Computed values

Formula & System & Theory & Remark & Overall free-energy barrier ΔG‡ (25 °C, largest climb from the reactants or any earlier minimum) [kJ mol⁻¹] \\
\hline
the aqueous cleavage of the Si-N bond of Si(OSiH3)(NH2)2-NHSiH3 (a cluster model of silicon oxynitride) by OH⁻ & 3 further explicit waters, etchant at 1 mol/L, an alternative to the lowest path found, associative path & r2SCAN-D4/SMD//B3LYP-D4 & this method missed its lab check; ωB97M-V's Si-N barriers are far below those from measured etch rates & 51.6 \\